Task: estimate the r2SCAN result for Y3AcAu4Sn4 (P-43m).
Answer: elastic shear modulus 36 GPa and modulus of elasticity 95 GPa

Task: estimate the r2SCAN+U result for MnFeGa2Rh4O12 (#1).
Answer: elastic shear modulus 82 GPa and modulus of elasticity 220 GPa

Task: estimate the r2SCAN result for TiSn2O4 (#12).
Answer: elastic shear modulus 20 GPa and modulus of elasticity 50 GPa

Q: What does r2SCAN give for GaV4S8 (F-43m)?
A: The elastic shear modulus is 51 GPa and the modulus of elasticity is 126 GPa.

Task: estimate the r2SCAN result for TaWRe (#107).
Answer: elastic shear modulus 144 GPa and modulus of elasticity 374 GPa

Task: estimate the r2SCAN result for NaSrNb3Te3O18 (#164).
Answer: elastic shear modulus 89.5 GPa and modulus of elasticity 209 GPa

Task: estimate the r2SCAN result for ZnTi5N6 (#12).
Answer: elastic shear modulus 178 GPa and modulus of elasticity 441 GPa

Q: What does r2SCAN give for La3Pt2Au4 (#189)?
A: The elastic shear modulus is 29 GPa and the modulus of elasticity is 79 GPa.